Calculated properties

Crystal	Symmetry	Method	Remark	Highest-frequency Γ mode without LO–TO splitting [cm^-1]
Cs2PtBr3F3	Fmm2	PET-MAD-S 1.6 (machine-learned potential)	without LO-TO splitting	538